Computed values

B2NP (space group P3m1, trigonal) / r²SCAN / electron effective mass m*: 0.41 m_e
Sr3MgNb2O9 (space group P-3m1, trigonal) / RPBE / electron effective mass m*: 0.70 m_e
MgSn2GeO4 (space group Cm, monoclinic) / rev-vdW-DF2 / electron effective mass m*: 2.44 m_e
Sc2PbS4 (space group Pnma), +2.4% biaxial strain in the (001) plane, other dimensions held / GGA-PBEsol / electron effective mass m*: 0.65 m_e
MnO2 (space group P42nm, tetragonal), at 4 GPa / r2SCAN+rVV10 / electron effective mass m*: 1.23 m_e
InSbSe3 (space group R3m, rhombohedral), +1.5% biaxial strain in the (0001) plane, other dimensions held / PBEsol+D3 / electron effective mass m*: 0.30 m_e
GaB4N5 (space group R3m, rhombohedral) / r2SCAN+rVV10 / electron effective mass m*: 0.49 m_e
Ag2ZnSiSe4 (space group P1, triclinic) / GGA-PBE / electron effective mass m*: 0.10 m_e
cubic SrSnO3 (space group Pm-3m) / GLLB-SC / electron effective mass m*: 0.24 m_e
ordered CdTe0.5S0.5 (space group P-4m2, tetragonal) / PW91 / electron effective mass m*: 0.06 m_e
Ag2VNbO6 (space group Fm-3m, cubic) / rSCAN / electron effective mass m*: 0.34 m_e
HfZrO4 (space group Pc), +1.5% biaxial strain in the (010) plane / GGA-PBE / electron effective mass m*: 1.98 m_e